Simulation summary

compound  symmetry  case  method  work function φ [eV]
CrP2  C2/m  (100) surface plane, slab thickness = 14.1 Å  OFR2  4.53
GdGa2  P6/mmm  (11-20) surface, 4.2 Å film  r²SCAN  4.06
Mg5Y  -  (101) slab, ~13 Å thick ({301} of the parent tetragonal lattice), outermost Mg replaced by Ca  r²SCAN  2.92
WNiAl  Cmmm  (010) surface plane, slab thickness = 14.7 Å  HISS+SOC  4.45
Sc4C2F3  P-3m1  freestanding sheet, 1 layer thick  rVV10  4.01
TiMo2Al  F-43m  (110) surface plane, slab thickness = 11.0 Å  GGA-PBEsol  4.57
Sc3Ni2Ga  P4/mmm  (110) surface plane, slab thickness = 4.5 Å  HSE  3.24
Ti2TaNb3  P-1  (010) surface, 5.3 Å film  SOGGA  3.69
Pd4Ag  Immm  (110) surface, 9.0 Å film  HSE  5.14
Hf3NbN4  R-3m  (11-20) surface plane, slab thickness = 6.3 Å  r²SCAN  3.27
TaNb4Ga3  I4/mcm  (101) surface, 11.3 Å film  GGA-PBEsol  4.13
ZrTiAs2Te2  Imm2  (100) surface plane, slab thickness = 5.4 Å  r²SCAN  4.12
Sc4ZrN5  Immm  (010) surface plane, slab thickness = 4.5 Å  HSE  2.04
Nb3WMo2  Cm  (010) surface plane, slab thickness = 8.0 Å  r²SCAN  3.78
Ta3Mo  I4/mmm  (100) surface plane, slab thickness = 4.6 Å  r²SCAN  4.64
Au2Cu  Pnma  (100) surface, 8.3 Å film  BLYP  4.57